Within r2SCAN, Sn₂AuRhLa (P4/nmm, #129) is found to have a principal EFG component Vzz at the La site of 3.94 ×10²¹ V/m², an EFG asymmetry parameter η at the La site of 0.00, an absolute value of eQV_zz/h at the lanthanum nucleus of 19.6 MHz, a position of the highest-frequency peak in the lanthanum NQR spectrum of 4.21 MHz, a principal EFG component Vzz at the Rh site of -0.56 ×10²¹ V/m² and an EFG asymmetry parameter η at the Rh site of 0.00.
Pu₂O₂Cl₅ (Cmmm, #65) was studied in r2SCAN+U, where its principal EFG component Vzz at the O site equals 5.63 ×10²¹ V/m², its EFG asymmetry parameter η at the O site equals 0.07, its absolute value of eQV_zz/h at the oxygen nucleus equals 3.49 MHz and its position of the highest-frequency peak in the oxygen NQR spectrum equals 1.04 MHz.
InAu₃Ca₃ (Pnma, #62) was studied in r2SCAN, where its principal EFG component Vzz at the In site equals -4.21 ×10²¹ V/m², its EFG asymmetry parameter η at the In site equals 0.74, its absolute value of eQV_zz/h at the indium nucleus equals 78.5 MHz and its position of the highest-frequency peak in the indium NQR spectrum equals 12.5 MHz.
Within r2SCAN, ZnPt₂ScCa (I4̄m2, #119) is found to have a principal EFG component Vzz at the Ca site of 2.95 ×10²¹ V/m², an EFG asymmetry parameter η at the Ca site of 0.00, an absolute value of eQV_zz/h at the calcium nucleus of 2.91 MHz, a position of the highest-frequency peak in the calcium NQR spectrum of 0.623 MHz, a principal EFG component Vzz at the Sc site of 1.23 ×10²¹ V/m² and an EFG asymmetry parameter η at the Sc site of 0.00.